DFT results

compound, symmetry, case, functional, lowest zone-center optical phonon frequency (negative if imaginary) [cm⁻¹]
rhombohedral lithium hafnium chloride (Li2HfCl6), "R-3, #148", -2% uniaxial strain along [11-20], rVV10, 83.04
rhombohedral MnCaSi2O6, "R-3, #148", -3% uniaxial strain along [11-20], SevenNet-l3i5 (machine-learned potential), 111.5
Zr3S2SeTe3, R3, -, r²SCAN+rVV10, 72.03
Zn3Se2Te, Imm2, -, HSE06, 61.64